Computed values

Crystal	Case	Method	Remark	Result
the aqueous cleavage of the Mo-O bond of MoO2(OH)-OMoO2OH (a cluster model of MoO3) by NH2OH (by its O)	3 further explicit waters, etchant at 1 mol/L, a path on which the metal first binds the new group	PBE0-D3(BJ)/SMD//B3LYP-D4	this method missed its lab check; in ωB97M-V/SMD it lies below a neighboring minimum, so is no barrier from that side; includes the metal's uptake of water; the metal may hold too few waters; forms with a further bridge, which can be much lower, were left out	Gibbs energy of the second transition state relative to the separated reactants (Mo-O breaks and H transfer, 25 °C) 4.3 kJ/mol
aqueous cleavage of the Si-H bond of Si(SiH3)(PH2)(OH)-H (a cluster model of silicon with phosphorus) by F⁻	3 extra explicit H2O, [etchant] = 1 M, associative pathway	r2SCAN-D4/SMD//B3LYP-D4	this method missed its lab check; no saddle was found, so a constrained structure stands in for it	Gibbs energy of the second transition state relative to the separated reactants (Si-H breaks, 25 °C) 71.4 kJ/mol
aqueous cleavage of the Si-N bond of Si(OH)3-N(SiH3)2 (a cluster model of silicon nitride) by water (helped by NH4⁺)	3 extra explicit H2O, [etchant] = 1 M, associative pathway	ωB97M-V/C-PCM//B3LYP-D4	this method missed its lab check; in ωB97M-V/SMD it lies below a neighboring minimum, so is no barrier from that side	Gibbs energy of the second transition state relative to the separated reactants (Si-N breaks and 2 H transfers, 25 °C) 92.7 kJ/mol
Si–N bond rupture upon HF attack on the silicon nitride model compound SiF3-NH2 in aqueous media	3 extra explicit H2O, [etchant] = 1 M, associative pathway	ωB97M-V/C-PCM//B3LYP-D4	this method missed its lab check; in ωB97M-V/SMD it lies below a neighboring minimum, so is no barrier from that side	Gibbs energy of the second transition state relative to the separated reactants (H transfer, 25 °C) -4.0 kJ/mol
cleavage of the Si–Ge bond by H3PO4 in water for the SiH2(GeH3)-GeH3 cluster model of SiGe	direct mechanism with no adduct intermediate, 3 additional explicit waters, etchant concentration 1 mol/L	ωB97M-V/C-PCM//B3LYP-D4	this method missed its lab check; in ωB97M-V/SMD it lies below a neighboring minimum, so is no barrier from that side	Gibbs energy of the second transition state relative to the separated reactants (H transfer, 25 °C) 109.5 kJ/mol
the aqueous cleavage of the Si-N bond of Si(OH)3-NH2 (a cluster model of silicon nitride) by NH2OH (by its O)	3 further explicit waters, etchant at 1 mol/L, associative path	ωB97M-V/SMD//B3LYP-D4	this method missed its lab check; in ωB97M-V/SMD it lies below a neighboring minimum, so is no barrier from that side	Gibbs energy of the second transition state relative to the separated reactants (H transfer, 25 °C) 22.1 kJ/mol
aqueous-phase hydrolysis of the Ga-P linkage by water in the Ga(OH)2(H2O)-PH2 cluster representing GaP	hydrolysis in pure water, 3 additional explicit water molecules	DLPNO-CCSD(T)/CBS//B3LYP-D4 plus ωB97M-V/SMD solvation	this method missed its lab check; in ωB97M-V/SMD it lies below a neighboring minimum, so is no barrier from that side; includes the metal's uptake of water; the metal may hold too few waters	Gibbs energy of the second transition state relative to the separated reactants (Ga-P breaks, 25 °C) 15.2 kJ/mol
cleavage of the Si–O bond by HF in water for the Si(OH)3-OSiH3 cluster model of SiO2	3 extra explicit H2O, [etchant] = 1 M, associative pathway	LC-ωPBE-D3(BJ)/SMD//B3LYP-D4	this method missed its lab check; in ωB97M-V/SMD it lies below a neighboring minimum, so is no barrier from that side	Gibbs energy of the second transition state relative to the separated reactants (H transfer, 25 °C) 39.9 kJ/mol; Gibbs energy of the third transition state relative to the separated reactants (Si-O breaks, 25 °C) 46.5 kJ/mol
Ge–Ge bond cleavage in GeH(GeH3)(SiH3)-GeH3 (SiGe cluster model) by H2O in aqueous solution	direct reaction in pure water with 3 more waters included explicitly, no intermediate adduct	PBE0-D3(BJ)/SMD//B3LYP-D4	this method missed its lab check; in ωB97M-V/SMD it lies below a neighboring minimum, so is no barrier from that side	Gibbs energy of the second transition state relative to the separated reactants (Ge-O breaks and H transfer, 25 °C) 163.6 kJ/mol
aqueous reaction Si(NH2)3-OSiH3 + H2O (Si-O bond cleavage, silicon oxynitride cluster model)	microsolvated by 3 additional waters, in pure water, associative channel	DLPNO-CCSD(T)/CBS//B3LYP-D4 plus ωB97M-V/SMD solvation	this method missed its lab check; in ωB97M-V/SMD it lies below a neighboring minimum, so is no barrier from that side	Gibbs energy of the second transition state relative to the separated reactants (2 H transfers, 25 °C) 77.2 kJ/mol
H3O⁺-promoted hydrolysis of the Si–O bond of the SiGe oxide model cluster Si(OH)3-OGe(OH)3 in water	3 extra explicit H2O, [etchant] = 1 M, associative pathway	r2SCAN-D4/SMD//B3LYP-D4	this method missed its lab check; in ωB97M-V/SMD it lies below a neighboring minimum, so is no barrier from that side; probably too high, as the hydronium must stay beside the bond	Gibbs energy of the second transition state relative to the separated reactants (H transfer, 25 °C) 66.5 kJ/mol; Gibbs energy of the third transition state relative to the separated reactants (Si-O breaks, 25 °C) 78.5 kJ/mol
aq. HO2⁻ oxidation of GeH(GeH3)2-SiH3 (Ge-Si bond, cluster model for SiGe)	microsolvated by 3 additional H2O, c(etchant) = 1 mol/L, oxidation in multiple steps	r2SCAN-D4/SMD//B3LYP-D4	this method missed its lab check; the vibrations don't confirm a saddle	Gibbs energy of the second transition state relative to the separated reactants (Ge-Si breaks, 25 °C) 34.4 kJ/mol
H3O⁺-assisted cleavage of the Si–N bond of SiF3-NHSiH3 (a Si3N4 model cluster) by HF in water	3 more waters included explicitly, 1 mol dm⁻³ etchant with its components already associated, proceeds associatively	PBE0-D3(BJ)/SMD//B3LYP-D4	this method missed its lab check; in ωB97M-V/SMD it lies below a neighboring minimum, so is no barrier from that side	Gibbs energy of the second transition state relative to the separated reactants (H transfer, 25 °C) 19.2 kJ/mol
aqueous cleavage of the Si-O bond of SiF2-O in the ring SiF2O(SiH2O)4 (a cluster model of SiO2) by HF with H3O⁺	3 more waters included explicitly, 1 mol dm⁻³ etchant with its components already associated, proceeds associatively	ωB97M-V/C-PCM//B3LYP-D4	this method missed its lab check; in ωB97M-V/SMD it lies below a neighboring minimum, so is no barrier from that side	Gibbs energy of the second transition state relative to the separated reactants (H transfer, 25 °C) 54.1 kJ/mol; Gibbs energy of the third transition state relative to the separated reactants (Si-O breaks, 25 °C) 50.4 kJ/mol
aqueous cleavage of the Si-F bond of Si(OH)3-F by water (helped by F⁻)	3 extra explicit H2O, [etchant] = 1 M, associative pathway	ωB97M-V/SMD//B3LYP-D4	this method missed its lab check; the vibrations don't confirm a saddle	Gibbs energy of the second transition state relative to the separated reactants (H transfer, 25 °C) 32.5 kJ/mol
cleavage of the Ge–O bond by HF in water for the Ge(OH)3-OGeH3 cluster model of GeO2	3 extra explicit H2O, [etchant] = 1 M, associative pathway	PBE0-D3(BJ)/SMD//B3LYP-D4	this method missed its lab check; in ωB97M-V/SMD it lies below a neighboring minimum, so is no barrier from that side	Gibbs energy of the second transition state relative to the separated reactants (H transfer, 25 °C) 14.8 kJ/mol
aqueous cleavage of the Si-O bond of SiF3-OSO2OH (a cluster model of SiO2 in sulfuric acid) by HF	3 extra explicit H2O, [etchant] = 1 M, associative pathway	ωB97M-V/C-PCM//B3LYP-D4	this method missed its lab check; no saddle was found, so a constrained structure stands in for it	Gibbs energy of the second transition state relative to the separated reactants (Si-O breaks and H transfer, 25 °C) -28.8 kJ/mol
the aqueous cleavage of the Si-O bond of SiF3-OSi(OH)3 (a cluster model of SiO2) by water	3 further explicit waters, in pure water, associative path	DLPNO-CCSD(T)/CBS//B3LYP-D4 plus ωB97M-V/SMD solvation	this method missed its lab check; in ωB97M-V/SMD it lies below a neighboring minimum, so is no barrier from that side	Gibbs energy of the second transition state relative to the separated reactants (H transfer, 25 °C) 19.6 kJ/mol
the aqueous cleavage of the Si-N bond of Si(NH2)2F-NHSiH3 (a cluster model of silicon nitride) by OH⁻	1 further explicit water, etchant at 1 mol/L, associative path	r2SCAN-D4/SMD//B3LYP-D4	this method missed its lab check; in ωB97M-V/SMD it lies below a neighboring minimum, so is no barrier from that side; with so few waters the separated reactants lie too high, so the etchant seems too reactive	Gibbs energy of the second transition state relative to the separated reactants (H transfer, 25 °C) 6.1 kJ/mol; Gibbs energy of the third transition state relative to the separated reactants (Si-N breaks and H transfer, 25 °C) 10.0 kJ/mol
the aqueous cleavage of the Ge-O bond of GeCl2(OH)-OGeH3 (a cluster model of GeO2) by acid hydrolysis with H3O⁺	3 further explicit waters, etchant at 1 mol/L, associative path	ωB97M-V/C-PCM//B3LYP-D4	this method missed its lab check; in ωB97M-V/SMD it lies below a neighboring minimum, so is no barrier from that side	Gibbs energy of the second transition state relative to the separated reactants (H transfer, 25 °C) 54.9 kJ/mol; Gibbs energy of the third transition state relative to the separated reactants (H transfer, 25 °C) 50.6 kJ/mol
rupture of the Si–Cl bond of the post-halogen-etch silicon model cluster Si(SiH3)3–Cl by NH3(aq)	3 extra explicit H2O, [etchant] = 1 M, associative pathway	LC-ωPBE-D3(BJ)/SMD//B3LYP-D4	this method missed its lab check; no saddle was found, so a constrained structure stands in for it	Gibbs energy of the second transition state relative to the separated reactants (Si-Cl breaks, 25 °C) 47.3 kJ/mol
the aqueous cleavage of the Si-B bond of SiH2(OH)-BH3⁻ (a cluster model of boron-doped silicon) by HF	3 further explicit waters, etchant at 1 mol/L, direct path with no adduct	r2SCAN-D4/SMD//B3LYP-D4	this method missed its lab check; no saddle was found, so a constrained structure stands in for it	Gibbs energy of the second transition state relative to the separated reactants (Si-F forms and Si-B breaks, 25 °C) 40.2 kJ/mol
aqueous reaction Zr(OH)3-OSi(OH)3 + H3PO4 (Zr–O cleavage, Zr silicate cluster model)	3 additional explicit H₂O, etchant at 1 mol L⁻¹, path starting with binding of the new group at the metal center	r2SCAN-D4/SMD//B3LYP-D4	this method missed its lab check; in ωB97M-V/SMD it lies below a neighboring minimum, so is no barrier from that side; includes the metal's uptake of water; the metal may hold too few waters; forms with a further bridge, which can be much lower, were left out	Gibbs energy of the second transition state relative to the separated reactants (2 H transfers, 25 °C) -60.0 kJ/mol
aqueous-phase hydrolysis of the Si-O linkage by water in the Si(OH)F2-OSiH3 cluster representing SiO2	microsolvated by 3 additional waters, in pure water, associative channel	LC-ωPBE-D3(BJ)/SMD//B3LYP-D4	this method missed its lab check; in ωB97M-V/SMD it lies below a neighboring minimum, so is no barrier from that side	Gibbs energy of the second transition state relative to the separated reactants (H transfer, 25 °C) 24.2 kJ/mol